Computed values

According to r²SCAN+rVV10, rhombohedral Ac2I2Si in R-3m, No. 166 has an rms atomic displacement of actinium per Cartesian direction at 0 K of 0.034 Å, an rms atomic displacement of silicon per Cartesian direction at 0 K of 0.055 Å and an rms atomic displacement of iodine per Cartesian direction at 0 K of 0.046 Å.

According to DFT-r2SCAN, orthorhombic B2C2Mg in Cmce, No. 64 has a shortest B–C distance of 1.56 Å, a shortest Mg–C distance of 2.25 Å and a shortest Mg–B distance of 2.31 Å.

According to r²SCAN+SOC, rock salt CdS (remark: The undoped crystal's own electrons and holes change the coefficient by 10 μV/K or more up to 10¹⁸ per cm³ at 600 K and up to 10¹⁹ at 900 K, and the second set's often at heavier doping and lower temperature too. Those values, of which some even have their sign reversed, hang on the gap, and on giving electrons and holes the same relaxation time. r2SCAN usually makes a gap too narrow. HSE06 gives these bands a gap of 1.23 eV) has a Seebeck coefficient S (undoped, DOS scattering, 600 K) of -596 uV/K and a Seebeck coefficient S (undoped, DOS scattering, 900 K) of -399 uV/K.

At the r²SCAN+U level, orthorhombic Fe3O12P3Sr in Imma, No. 74 (evaluated at temperature T = 600 K) shows a lattice thermal conductivity along the a axis of 1.9 W/(m K), a b-axis lattice thermal conductivity of 1.7 W/(m K) and a lattice thermal conductivity along the c axis of 2.4 W/(m K).